Computed values

[PBEsol] a CuInP2S6-type monolayer of CuInP2S6, at -1% biaxial strain, uniform polarization reversal at fixed lattice (remark: not checked against measurements): switching barrier = 196.70 meV per 10-atom cell